DFT results

Crystal, Case, Theory, Remark, Fermi level position above the Al0.5Ga0.5N VBM where the stable charge state changes between +1 and 0 [eV], Conduction band minimum of Al0.5Ga0.5N minus the (+1/0) charge transition level [eV]
N vacancy near the interface of pseudomorphic Al0.5Ga0.5N on GaN(0001), "d = 4.1 Å from interface 2 into Al0.5Ga0.5N, the N face (000-1) of GaN against Al0.5Ga0.5N, Al_2Ga_2 coordination", DFT-HSE06, one site in one model; this method missed its lab check, 3.54, 0.61